DFT results

r2SCAN meta-GGA gives V2Ru [I4/mmm] a net moment of 0.00 μB per atom. r2SCAN+rVV10 gives CsThI₃ [Imm2, No. 44] (remark: the magnetic order is undecided) a net moment of 0.02 μB per atom. r2SCANh gives MgH(BH₄) [P3m1, No. 156] a net moment of 0.00 μB per atom. r2SCAN+D4 gives BiSb3S6 [Pmc21] a net moment of 0.00 μB per atom. r2SCAN meta-GGA gives MgZn2P2 [P63mc] a net moment of 0.00 μB per atom. optB86b-vdW predicts that TlBiOF₂ [P4/nmm, No. 129] has a net moment of 0.00 μB per atom. r2SCAN meta-GGA predicts that ordered W₀.₅Mo₀.₅C [Pmm2, No. 25] has a net moment of 0.00 μB per atom. r2SCAN meta-GGA gives CdTiTeO₆ [P312, No. 149] a net moment of 0.00 μB per atom. r2SCAN meta-GGA gives Cs2NaInH6 [R-3m] a net moment of 0.00 μB per atom. r2SCAN+rVV10 gives Rb₂MnI₆ [I4/m, No. 87] a net moment of 0.34 μB per atom. r2SCAN+rVV10 gives K₂PtS₂ [Immm, No. 71] a net moment of 0.00 μB per atom. r2SCAN+D4 predicts that Lu2I2Br [C2/m] has a net moment of 0.00 μB per atom. r2SCAN+U predicts that Y₃CrO₆ [R3, No. 146] has a net moment of 0.00 μB per atom. r2SCAN meta-GGA predicts that CsSb₂F₇ [Fmm2, No. 42] has a net moment of 0.00 μB per atom. r2SCAN meta-GGA predicts that Rb₂Fe₃O₂(BO₃)₂ [C2, No. 5] has a net moment of 0.27 μB per atom. DFT (PBE) predicts that BaZnGe [P6₃/mmc, No. 194] has a net moment of 0.00 μB per atom. r2SCAN meta-GGA predicts that Sc₃Hf₂AuGa₃ [P6₃/mcm, No. 193] has a net moment of 0.00 μB per atom. r2SCAN+rVV10 predicts that Ba₂InO₃Br [P4/nmm, No. 129] has a net moment of 0.00 μB per atom. r2SCAN+D4 predicts that Zr₂TiSe₂S₄ [P3̄m1, No. 164] has a net moment of 0.00 μB per atom. r2SCAN meta-GGA gives Ti₂Rh₄GaSb [P4/mmm, No. 123] a net moment of 0.00 μB per atom. r2SCAN meta-GGA predicts that lead fluorosilicate [R3̄, No. 148] has a net moment of 0.00 μB per atom. DFT (PBE) gives Pa₃UN₆ [R3, No. 146] a net moment of 0.30 μB per atom. r2SCAN meta-GGA predicts that cesium niobate [Pbcm, No. 57] has a net moment of 0.00 μB per atom. r2SCAN meta-GGA predicts that Na₄AuSb₂ [R3̄m, No. 166] has a net moment of 0.00 μB per atom.